Computed values

crystal & space group & case & theory & remark & E_surf [J/m²] \\
\hline
Sc4Ti4WRu6Ir & Fm-3m & (110) surface & DFT-PBEsol & - & 2.38 \\
Al3LuTe6 & P-31c & (3-1-21) surface plane & r2SCAN+rVV10 & - & 0.35 \\
GaRh2Mg & P4/mmm & (103) surface plane & DFT (r2SCAN) & - & 1.97 \\
Th7Na6GeF30 & R-3 & (0001) surface plane & DFT (r2SCAN) & may be polar & 0.61 \\
Ni2TiZr2 & Pnnm & (100) surface plane, without spin polarization & DFT (r2SCAN) & - & 1.87 \\
AlZn7Cu16YSi7Te32 & Cm & (100) surface plane & DFT (r2SCAN) & may be polar & 0.43 \\
ScLuSr3O6 & Cmcm & (100) surface plane & DFT (r2SCAN) & - & 0.90 \\
LaCaN3 & P4/nmm & (111) surface plane & DFT (r2SCAN) & - & 0.69 \\
TlCaF5·H2O & Cm & (110) surface plane & r2SCAN+rVV10 & - & 0.45 \\
Ir2La3 & R-3m & (0001) surface plane & DFT (r2SCAN) & - & 0.30 \\
Ir3InTe2S3 & P2_12_12_1 & (013) surface plane & r2SCAN+rVV10 & - & 1.18 \\
Pt3Fe13 & Amm2 & (010) surface plane & DFT (r2SCAN) & - & 2.31 \\